PBEsol gives rhombohedral Ge4Si3 (R3m) (-1.2% biaxial strain in the (0001) plane) (remark: doubtful: the gap is so narrow that the bands may be inverted) a directional harmonic mean hole mass ⟨1/mh*⟩⁻¹ of 0.130 m0.
When BaHf0.5Ti0.5O3 (alloy, amorphous) is measured, the optical gap is 4.6 eV (film, spectroscopic ellipsometry). HSE06 gives cubic ordered BaHf0.5Ti0.5O3 (Fm-3m) a computed energy gap of 3.89 eV.
r2SCAN gives trigonal YScGaN3 (P3m1) an electron band mass of 0.39 m0.
PBEsol predicts that hexagonal ScZnTl (P63/mmc) has a DOS within ~0.2 eV of EF of 0.718 states/eV per atom.
r2SCAN+rVV10 predicts that CuInSn2 (P-6m2) (remark: doubtful: it includes the strain energy of another functional's geometry) has a formation energy of 0.06 eV atom⁻¹.
LDA gives trigonal Hf2ZrC3 (P-3m1) a DOS within ~0.2 eV of EF of 0.148 states/eV per atom.
PBEsol gives a sheet of TaS2 a WF of 5.11 eV.
PET-OMAD-S (machine-learned potential) gives hexagonal Mo3InSe3 (P63/m) (remark: without LO-TO splitting) a highest Γ-point phonon frequency of 286 1/cm.
PBE+U predicts that triclinic FeB2SnO6 (P-1) has a formation energy of -2.39 eV atom⁻¹.
LDA gives fluorite-type germanium dioxide (at 6 GPa) (remark: doubtful) a ΔH relative to P6222 of 184.1 meV/atom.
Vashishta (force field) predicts that SiC (P3m1) has a ΔE relative to P63mc of 0.06 meV/atom.
PBEsol predicts that hexagonal HfRhSn (P-62m) has a DOS within ~0.2 eV of EF of 0.539 states/eV per atom.
r2SCAN predicts that tetragonal ordered Hf0.5Ti0.5N (P4/mmm) (+3.6% shear strain between [100] and [001]) has a DOS within ~0.2 eV of EF of 0.398 states/eV per atom, a mean Fermi velocity ⟨vF⟩ of 7.495 10⁵ m/s, an energy difference ΔE with respect to the unstrained lattice of 6.385 meV/atom and a shearing stress (τ) of 5.346 GPa.
r2SCAN+D3(BJ) predicts that trigonal NbWSe3Te (P3m1) (-1% uniaxial strain along [1-100]) has a DOS within ~0.2 eV of EF of 0.523 states/eV per atom, an energy difference ΔE with respect to the unstrained lattice of 1.078 meV/atom and a stress along the uniaxial loading direction (positive for tension) of -1.481 GPa.
RPBE predicts that Ti2CTe2 (I4/mmm) (at 6 GPa) has a DOS within ~0.2 eV of EF of 0.662 states/eV per atom.
PBEsol gives TaNb2Co3 (P4/mmm) (no spin) a lattice parameter a of 2.765 Å, a lattice parameter c of 10.69 Å, a theoretical density of 11.04 g cm⁻³ and a nearest-neighbor distance averaged over all atoms of 2.635 Å.
PBE+D3(BJ) gives tetragonal ordered Mg0.5Zn0.5SnO2 (P4mm) an electron band mass of 0.53 m0.
HSE06@PBE gives rhombohedral YAlO3 (yttrium orthoaluminate) (R-3c) a computed energy gap of 7.03 eV.
As measured, unstrained Si (diamond, Fd-3m) has a smallest direct gap of 3.4 eV (approximate). HSE06@PBE gives hexagonal diamond silicon (P63/mmc) (-2.25% biaxial strain in the (0001) plane) a computed smallest valence-to-conduction band gap at the same k-point of 2.112 eV.
HSE06@PBE gives tetragonal BAlN2 (P-4m2) a computed energy gap of 4.44 eV.
PBE gives trigonal In2GaSb3 (P3m1) an atomic volume of 34.4 Å3/atom.
Experiment gives unstrained SiO2 (α-quartz, P3121) a band gap of 8.9 eV. HSE06@PBE gives coesite (silica) (C2/c) (-4.5% biaxial strain in the (001) plane) a computed energy gap of 7.86 eV.
PBEsol gives Sn2Si3Ge5 (I-4m2) (+1.2% biaxial strain in the (001) plane) an average of the two in-plane principal stresses (tension taken as positive) of 1.362 GPa.
SevenNet-0 (machine-learned potential) gives tetragonal Al3As2Sb (I-4m2) an arithmetic mean of the Voigt and Reuss shear moduli of 24.83 GPa, an isotropic Young's modulus in the Voigt–Reuss–Hill (VRH) scheme of 65.49 GPa, an elastic constant C11 of 97.34 GPa, an elastic constant C12 of 33.07 GPa, an elastic constant C13 of 48.53 GPa and an elastic constant C33 of 86.73 GPa.